Calculated properties

Cu<sub>2</sub>ZrTe<sub>3</sub> (C2/m, No. 12)
functional: DFT (LDA)
N(E) within ~0.4 eV of E<sub>F</sub>: 0.134 states/eV per atom

Cu<sub>3</sub>BiS<sub>4</sub> (Pmn2<sub>1</sub>, No. 31), Sn at the Bi position, 1-in-4 replacement
functional: r2SCAN+D3(BJ)-ATM
N(E) within ~0.4 eV of E<sub>F</sub>: 0.594 states/eV per atom

CsCl-type CoSi (Pm-3m), Nb substituting for Co, 25% Nb
functional: DFT (LDA)
N(E) within ~0.4 eV of E<sub>F</sub>: 0.563 states/eV per atom

CaRh<sub>3</sub>O<sub>4</sub> (Pm-3n, No. 223)
functional: revTPSS
N(E) within ~0.4 eV of E<sub>F</sub>: 0.887 states/eV per atom

VPd<sub>2</sub>NiGe<sub>2</sub> (P-4m2, No. 115), neutral Pd antisite on the vanadium site, 24-atom host supercell
functional: hybrid DFT (HSE06)
N(E) within ~0.4 eV of E<sub>F</sub>: 0.280 states/eV per atom
spin polarization near E<sub>F</sub>: -28.37 %
total spin magnetic moment of the cell: 10.67 μB
maximum atom-resolved spin moment: 2.334 μB

MgNi<sub>2</sub>O<sub>4</sub> (C2/m, No. 12)
functional: r2SCAN+rVV10
remark: doubtful: the average over energy may be far from the value at the Fermi level itself, and can even change the other way
N(E) within ~0.4 eV of E<sub>F</sub>: 0.208 states/eV per atom

Zr<sub>3</sub>Zn<sub>3</sub>N (Fd-3m, No. 227), P at the N position, 1-in-4 replacement
functional: SOGGA
remark: doubtful: the average over energy may be far from the value at the Fermi level itself, and can even change the other way
N(E) within ~0.4 eV of E<sub>F</sub>: 0.620 states/eV per atom

VPd<sub>5</sub>As (P4/mmm, No. 123), neutral Pd vacancy (12-fold site), 28-atom host supercell
functional: r2SCAN+rVV10
N(E) within ~0.4 eV of E<sub>F</sub>: 0.550 states/eV per atom
spin polarization near E<sub>F</sub>: 50.87 %
maximum atom-resolved spin moment: 1.954 μB

Mg<sub>5</sub>Sn<sub>2</sub> (Ibam, No. 72)
functional: DFT (r2SCAN)
N(E) within ~0.4 eV of E<sub>F</sub>: 0.357 states/eV per atom

UNi<sub>2</sub>Ge<sub>2</sub> (I4/mmm, No. 139), Y at the U position, 1-in-6 replacement
functional: DFT (PBEsol)
N(E) within ~0.4 eV of E<sub>F</sub>: 1.517 states/eV per atom
spin polarization near E<sub>F</sub>: 9.03 %
total spin magnetic moment of the cell: 2.122 μB
maximum atom-resolved spin moment: 1.790 μB

Sr<sub>3</sub>Ag<sub>2</sub>Fe<sub>2</sub>O<sub>5</sub>S<sub>2</sub> (I4/mmm, No. 139)
functional: SOGGA
remark: not the ground state
N(E) within ~0.4 eV of E<sub>F</sub>: 0.303 states/eV per atom
spin polarization near E<sub>F</sub>: -23.77 %
maximum atom-resolved spin moment: 3.298 μB

CaMg4Ag2 (P42/mnm)
functional: DFT (PBEsol)
N(E) within ~0.4 eV of E<sub>F</sub>: 0.417 states/eV per atom